DFT results

## Ti4N3 (space group I4/mmm)
r²SCAN results
plasma frequency ωp: 3.82 eV
Fermi-surface rms average of vF: 3.35 ×10⁵ m/s
ρ·λ: 13.2 ×10⁻¹⁶ Ω m²
minimum plasma frequency: 3.42 eV
maximum plasma energy ħω_p: 4.01 eV
resistivity scaling figure of merit ρλ for the best axis: 12.0 ×10⁻¹⁶ Ω m²

## BaPtAs2 (barium platinum arsenide) (space group P2/m, no. 10)
r²SCAN+rVV10 results
plasma frequency ωp: 2.28 eV
Fermi-surface rms average of vF: 6.81 ×10⁵ m/s
ρ·λ: 67.6 ×10⁻¹⁶ Ω m²
minimum plasma frequency: 1.57 eV
maximum plasma energy ħω_p: 2.80 eV
resistivity scaling figure of merit ρλ for the best axis: 45.6 ×10⁻¹⁶ Ω m²

## Y6Sn2SbSe3 (space group C2/m)
r²SCAN+rVV10 results
plasma frequency ωp: 3.13 eV
Fermi-surface rms average of vF: 6.74 ×10⁵ m/s
ρ·λ: 34.5 ×10⁻¹⁶ Ω m²
minimum plasma frequency: 2.99 eV
maximum plasma energy ħω_p: 3.21 eV
resistivity scaling figure of merit ρλ for the best axis: 31.8 ×10⁻¹⁶ Ω m²

## La4RhSn (space group C2/c)
r²SCAN results
plasma frequency ωp: 2.16 eV
Fermi-surface rms average of vF: 2.68 ×10⁵ m/s
ρ·λ: 30.8 ×10⁻¹⁶ Ω m²
minimum plasma frequency: 1.43 eV
maximum plasma energy ħω_p: 2.79 eV
resistivity scaling figure of merit ρλ for the best axis: 20.2 ×10⁻¹⁶ Ω m²

## Ca3Hf2ZrP6 (space group C2/m)
r²SCAN results
plasma frequency ωp: 2.00 eV
Fermi-surface rms average of vF: 5.55 ×10⁵ m/s
ρ·λ: 69.7 ×10⁻¹⁶ Ω m²
minimum plasma frequency: 1.74 eV
maximum plasma energy ħω_p: 2.14 eV
resistivity scaling figure of merit ρλ for the best axis: 62.0 ×10⁻¹⁶ Ω m²

## Ag8Au3 (space group C2/m)
r²SCAN results
plasma frequency ωp: 7.84 eV
Fermi-surface rms average of vF: 12.7 ×10⁵ m/s
ρ·λ: 10.4 ×10⁻¹⁶ Ω m²
minimum plasma frequency: 7.62 eV
maximum plasma energy ħω_p: 8.04 eV
resistivity scaling figure of merit ρλ for the best axis: 9.90 ×10⁻¹⁶ Ω m²

## Mg-Rh-Ir compound MgRh4Ir3 (space group C2/m, no. 12)
r²SCAN results
plasma frequency ωp: 5.75 eV
Fermi-surface rms average of vF: 4.64 ×10⁵ m/s
ρ·λ: 7.48 ×10⁻¹⁶ Ω m²
minimum plasma frequency: 4.75 eV
maximum plasma energy ħω_p: 6.38 eV
resistivity scaling figure of merit ρλ for the best axis: 6.29 ×10⁻¹⁶ Ω m²

## Ti-Nb compound Ti7Nb3 (space group Immm, no. 71)
r²SCAN results
plasma frequency ωp: 3.11 eV
Fermi-surface rms average of vF: 2.30 ×10⁵ m/s
ρ·λ: 12.8 ×10⁻¹⁶ Ω m²
minimum plasma frequency: 3.07 eV
maximum plasma energy ħω_p: 3.16 eV
resistivity scaling figure of merit ρλ for the best axis: 11.8 ×10⁻¹⁶ Ω m²

## CaMnCoP2 (calcium manganese cobalt phosphide) (space group I-4m2, no. 119)
r²SCAN results
plasma frequency ωp: 2.91 eV
Fermi-surface rms average of vF: 4.02 ×10⁵ m/s
ρ·λ: 25.8 ×10⁻¹⁶ Ω m²
minimum plasma frequency: 2.83 eV
maximum plasma energy ħω_p: 2.95 eV
resistivity scaling figure of merit ρλ for the best axis: 25.3 ×10⁻¹⁶ Ω m²

## Ca3Cu2Sb3 (space group Cmcm)
r²SCAN results
plasma frequency ωp: 2.50 eV
Fermi-surface rms average of vF: 4.66 ×10⁵ m/s
ρ·λ: 39.2 ×10⁻¹⁶ Ω m²
minimum plasma frequency: 2.16 eV
maximum plasma energy ħω_p: 2.97 eV
resistivity scaling figure of merit ρλ for the best axis: 29.0 ×10⁻¹⁶ Ω m²

## Sr-Ca-Mg compound SrCa2Mg3 (space group P4/mmm, no. 123)
r²SCAN results
plasma frequency ωp: 5.13 eV
Fermi-surface rms average of vF: 6.41 ×10⁵ m/s
ρ·λ: 12.9 ×10⁻¹⁶ Ω m²
minimum plasma frequency: 4.98 eV
maximum plasma energy ħω_p: 5.21 eV
resistivity scaling figure of merit ρλ for the best axis: 12.5 ×10⁻¹⁶ Ω m²

## Mn4GaSnC2 (manganese gallium tin carbide) (space group P-6m2, no. 187)
r²SCAN results
plasma frequency ωp: 3.22 eV
Fermi-surface rms average of vF: 3.36 ×10⁵ m/s
ρ·λ: 19.2 ×10⁻¹⁶ Ω m²
minimum plasma frequency: 1.61 eV
maximum plasma energy ħω_p: 3.77 eV
resistivity scaling figure of merit ρλ for the best axis: 14.5 ×10⁻¹⁶ Ω m²

## Ho-Ir-In compound HoIrIn (space group P-62m, no. 189)
r²SCAN results
plasma frequency ωp: 3.25 eV
Fermi-surface rms average of vF: 3.91 ×10⁵ m/s
ρ·λ: 19.7 ×10⁻¹⁶ Ω m²
minimum plasma frequency: 2.64 eV
maximum plasma energy ħω_p: 4.22 eV
resistivity scaling figure of merit ρλ for the best axis: 11.6 ×10⁻¹⁶ Ω m²

## Ta6CN (space group P-31c, no. 163)
r²SCAN results
plasma frequency ωp: 2.55 eV
Fermi-surface rms average of vF: 2.19 ×10⁵ m/s
ρ·λ: 17.6 ×10⁻¹⁶ Ω m²
minimum plasma frequency: 2.47 eV
maximum plasma energy ħω_p: 2.72 eV
resistivity scaling figure of merit ρλ for the best axis: 16.7 ×10⁻¹⁶ Ω m²

## Ta-Nb-Ir compound Ta3Nb3Ir2 (space group Pmm2, no. 25)
r²SCAN results
plasma frequency ωp: 3.97 eV
Fermi-surface rms average of vF: 5.07 ×10⁵ m/s
ρ·λ: 16.5 ×10⁻¹⁶ Ω m²
minimum plasma frequency: 3.93 eV
maximum plasma energy ħω_p: 4.00 eV
resistivity scaling figure of merit ρλ for the best axis: 16.1 ×10⁻¹⁶ Ω m²

## Y6Ge2SbS3 (space group C2/m, no. 12)
r²SCAN results
plasma frequency ωp: 3.11 eV
Fermi-surface rms average of vF: 7.04 ×10⁵ m/s
ρ·λ: 36.9 ×10⁻¹⁶ Ω m²
minimum plasma frequency: 2.64 eV
maximum plasma energy ħω_p: 3.45 eV
resistivity scaling figure of merit ρλ for the best axis: 31.2 ×10⁻¹⁶ Ω m²

## Pd-Pt compound PdPt7 (space group Fm-3m, no. 225)
r²SCAN results
plasma frequency ωp: 7.68 eV
Fermi-surface rms average of vF: 4.37 ×10⁵ m/s
ρ·λ: 4.29 ×10⁻¹⁶ Ω m²

## TiTa2Ru5B2 (space group P4/mbm)
r²SCAN results
plasma frequency ωp: 2.58 eV
Fermi-surface rms average of vF: 3.83 ×10⁵ m/s
ρ·λ: 31.0 ×10⁻¹⁶ Ω m²
minimum plasma frequency: 1.52 eV
maximum plasma energy ħω_p: 3.92 eV
resistivity scaling figure of merit ρλ for the best axis: 15.2 ×10⁻¹⁶ Ω m²

## Sr-Pt-Al compound SrPt2Al4 (space group Pnma, no. 62)
r²SCAN results
plasma frequency ωp: 4.04 eV
Fermi-surface rms average of vF: 5.83 ×10⁵ m/s
ρ·λ: 18.4 ×10⁻¹⁶ Ω m²
minimum plasma frequency: 2.01 eV
maximum plasma energy ħω_p: 5.88 eV
resistivity scaling figure of merit ρλ for the best axis: 9.25 ×10⁻¹⁶ Ω m²

## Y-Mn-Co compound Y2MnCo2 (space group Immm, no. 71)
r²SCAN results
plasma frequency ωp: 2.12 eV
Fermi-surface rms average of vF: 2.55 ×10⁵ m/s
ρ·λ: 30.3 ×10⁻¹⁶ Ω m²
minimum plasma frequency: 1.62 eV
maximum plasma energy ħω_p: 2.59 eV
resistivity scaling figure of merit ρλ for the best axis: 21.4 ×10⁻¹⁶ Ω m²

## Ca5Ag2Ga (space group I4/mcm)
r²SCAN results
plasma frequency ωp: 2.57 eV
Fermi-surface rms average of vF: 3.42 ×10⁵ m/s
ρ·λ: 27.1 ×10⁻¹⁶ Ω m²
minimum plasma frequency: 2.55 eV
maximum plasma energy ħω_p: 2.58 eV
resistivity scaling figure of merit ρλ for the best axis: 26.3 ×10⁻¹⁶ Ω m²

## Ta-Ru-Ga compound Ta3Ru4Ga (space group P4/mmm, no. 123)
r²SCAN results
plasma frequency ωp: 4.00 eV
Fermi-surface rms average of vF: 3.45 ×10⁵ m/s
ρ·λ: 11.5 ×10⁻¹⁶ Ω m²
minimum plasma frequency: 3.94 eV
maximum plasma energy ħω_p: 4.10 eV
resistivity scaling figure of merit ρλ for the best axis: 9.87 ×10⁻¹⁶ Ω m²

## Y-Mg-Au compound YMg3Au4 (space group P4/mmm, no. 123)
r²SCAN results
plasma frequency ωp: 6.92 eV
Fermi-surface rms average of vF: 9.52 ×10⁵ m/s
ρ·λ: 10.1 ×10⁻¹⁶ Ω m²
minimum plasma frequency: 6.77 eV
maximum plasma energy ħω_p: 7.22 eV
resistivity scaling figure of merit ρλ for the best axis: 8.95 ×10⁻¹⁶ Ω m²

## Ba-Pd-Ag-Bi compound Ba2Pd4AgBi3 (space group P-4m2, no. 115)
r²SCAN+rVV10 results
plasma frequency ωp: 3.70 eV
Fermi-surface rms average of vF: 5.25 ×10⁵ m/s
ρ·λ: 20.0 ×10⁻¹⁶ Ω m²
minimum plasma frequency: 2.49 eV
maximum plasma energy ħω_p: 4.17 eV
resistivity scaling figure of merit ρλ for the best axis: 15.8 ×10⁻¹⁶ Ω m²